Simulation summary

Compound  Symmetry  Case  Theory  Remark  Electronic DOS in a window of about ±0.4 eV centered on the Fermi energy [states/eV per atom]
Ga6AgBa  P4/mmm  neutral Ag vacancy, 32-atom supercell  HSE06  doubtful: the average over energy may be far from the value at the Fermi level itself, and can even change the other way  0.253
Al4Zr2C5  C2/m  Br substituting for C (next to 6 Zr), 1 in 15  HSE06  -  0.119
Rh5PdMo3Zr9  P-31m  pair arrangement: intermediate  HSE06  -  0.426
ZrS  P4/nmm  Ir-for-Zr substitution, 1 out of 16  LDA  doubtful: the cells may differ in a second way, such as a distortion that only some of them made, so their differences needn't come from the stated change  0.533